- MgScHfFe [P4mm, No. 99]: PBEsol lowest zone-center optical phonon frequency (negative if imaginary) 95.08 1/cm
- Ag7Cu3 [P4mm, No. 99], (110) surface, 4.0 Å film: HSE06 (remark: doubtful: it includes the strain energy of another functional's geometry) surface energy γ 1.0 J m-2
- PtGaGe [F-43m, No. 216]: SCAN+rVV10 density of states within about 0.4 eV of the Fermi energy 0.295 states/eV per atom
- Zr2TiRuN4 [P21/m], neutral Ti-on-Zr antisite (site 1 of 2), 32-atom cell: PBEsol density of states within about 0.4 eV of the Fermi energy 0.280 states/eV per atom
- Zr3CoAl3Sn2 [P-62m, No. 189]: PBEsol elastic constant C13 76.30 GPa, elastic constant C33 200.4 GPa, elastic constant C44 89.22 GPa, largest on-site spin moment 0.645 μ_B, VRH Poisson's ratio 0.271, polycrystalline longitudinal sound velocity 5.483 km s⁻¹
- TaPtCuZn [F-43m, No. 216], (110) surface, 4.3 Å film: HSE06 (remark: doubtful: it includes the strain energy of another functional's geometry) surface energy γ 1.9 J m-2
- HfZr5Al2N2 [Amm2, No. 38]: AM05 (remark: doubtful: it includes the strain energy of another functional's geometry) formation energy per atom -1.0 eV per atom
- Nb5Cr4Fe [P4/mmm], (101) surface, 6.0 Å film: HSE06 calculated bandgap 0.0 eV
- Sc2Fe3Si [P6_3/mmc, No. 194]: r2SCAN+rVV10 density of states within about 0.4 eV of the Fermi energy 0.721 states/eV per atom, electron spin polarization in an energy window around EF -35.29 %, largest on-site spin moment 2.311 μ_B
- Zr3CoNi2Al3, thin film exposing the (10-10) face, about 12 Å thick (on the ordered crystal's own axes), with Pt for the outermost Ni: LDA vacuum work function 4.1 eV
- Sc2NiGa, (110) film, about 9 Å thick (on the ordered crystal's own axes), with Cu for the outermost Ni: PBEsol vacuum work function 3.8 eV
- Ru2OsP12 [P1]: HSE06 (remark: doubtful: it includes the strain energy of another functional's geometry) energy relative to the composition-weighted average of OsP4 and RuP4 in their P-1 forms 0.618 meV atom⁻¹
- LaRh6Si3Sb [P-6m2], neutral Si vacancy, 33-atom cell, from the pure elements: PET-OMat-S (machine-learned potential) defect formation enthalpy ΔHf 3.2 eV
- ferric phosphate (FePO4) [C222_1, No. 20], cobalt substitutional on iron (CoFe), 1 in 4: HSE06 (remark: not the ground state) calculated max. energy gap near EF 3.048 eV, calculated energy separation between the highest filled and lowest empty states 3.048 eV, M_tot per cell 19 μ_B, largest on-site spin moment 4.051 μ_B
- Li5IrO4 [C2/m, No. 12]: BLYP density of states within about 0.4 eV of the Fermi energy 0.349 states/eV per atom, electron spin polarization in an energy window around EF -78.24 %, largest on-site spin moment 1.237 μ_B
- Cs2Ga2As2O [C2/m]: r2SCAN cell volume per atom 27 Å³/atom
- cesium calcium iodide (CsCaI3) [R-3c, No. 167], (10-10) surface, 10.0 Å film: HISS calculated Eg (direct) 5.167 eV
- Ba2Bi [I4/mmm]: LDA (remark: doubtful: it includes the strain energy of another functional's geometry) formation energy per atom -0.9 eV per atom
- strontium orthostannate (Sr2SnO4) [P4_2/ncm, No. 138], tantalum substitutional on tin (TaSn), 1 in 4: HSE06 substitution energy -2.5 eV
- YNi2Zn [Pmma, No. 51], (001) surface, 19.6 Å film: HSE06 calculated bandgap 0.0 eV
- Rb2KRhCl6 [P-3m1, No. 164], neutral hydrogen at an interstitial site (H_i), 30-atom cell: r2SCAN max. displacement of host atoms 1.016 Å
- Mg4PdAu2 [R-3m, No. 166]: SOGGA density of states within about 0.2 eV of the Fermi energy 0.322 states/eV per atom
- ZrGa2-type TiAl2: optB88-vdW density of states within about 0.4 eV of the Fermi energy 0.484 states/eV per atom
- tantalum carbide (TaC) [P6_3/mmc, No. 194], neutral oxygen at an interstitial site (O_i), 36-atom cell, Ta-rich: SevenNet-l3i5 (machine-learned potential) defect formation enthalpy ΔHf 0.8 eV